{"compound": "gallium(III) arsenide", "system": "Sn_Ga–Hᵢ pair, q = +1, S = 1/2, approximately C_3v symmetry", "method": "DD-PBE0 on HSE06 geometries", "remark": "this charge is never the stable one", "N↑ − N↓ summed over all As atoms [electrons]": 0.44, "N↑ − N↓ summed over all Ga atoms [electrons]": 0.15, "N↑ − N↓ summed over all H atoms [electrons]": 0.12, "N↑ − N↓ summed over all Sn atoms [electrons]": 0.29}